Calculated properties

With r²SCAN, we obtain for SiGe (Pmm2) (+1.5% equibiaxial strain in (001)) a lowest zone-centre optic mode frequency (negative when imaginary) of 79.30 cm-1.

Calculations on SnGe₂N₄ (Imma) (+2% equibiaxial strain in (001)) with LDA yield an electron effective mass of 0.14 mₑ.

Calculations on Ba₂SrO₃ (P3̄m1) with GW (G0W0@PBE) yield a calculated band gap of 3.79 eV.

With PBE, we obtain for In₅As₂Sb₃ (R3m) (at 2 gigapascals) a mean atomic volume of 32.3 Å³ per atom.

With LDA, we obtain for a two-dimensional (2D) nanosheet of MgP₂ZrS₆ (with the lattice vectors of MgP₂TiS₆) (remark: doubtful: the cells may be in different spin or electronic states, so their differences needn't come from the stated change) a WF of 4.41 eV.

With r²SCAN+SOC, we obtain for CSi7 (Pm) a calculated band gap of 0.00 eV.

Calculations on TiMn₄Fe₃O₁₂ (Im3̄) with PBE+U yield an a-axis lattice constant of 7.435 Å.

Calculations on MnCo4Ni3 (P-4m2) with PBE yield an electronic DOS in a window of about ±0.2 eV centered on the Fermi energy of 1.025 states/eV per atom, a spin polarisation of the electronic states near the Fermi level of -51.25 % and a maximum site-projected spin moment of 3.009 μ_B.